{"compound": "Ti₅Se₄", "space_group": "I4/m", "system": "-1.5% biaxial strain in the (001) plane", "method": "PET-MAD-S 1.6 (machine-learned potential)", "energy relative to the unstrained cell [meV/atom]": 4.892, "mean in-plane stress, positive in tension [GPa]": -2.955}
{"compound": "Sc₂YN₃", "space_group": "P3̄m1", "system": "-0.8% uniaxial strain along [1-100]", "method": "PBE", "lowest optical phonon at the zone centre (negative if imaginary) [cm⁻¹]": 143.3}
{"compound": "Al₂GaBAs₄", "space_group": "Pmm2", "method": "MACE-MPA-0 (machine-learned potential)", "lowest optical phonon at the zone centre (negative if imaginary) [cm⁻¹]": 72.95}
{"compound": "NbV₂TiO₈", "space_group": "Pmmm", "system": "+0.8% uniaxial strain along [100]", "method": "LDA", "net moment [μB per atom]": 0.2}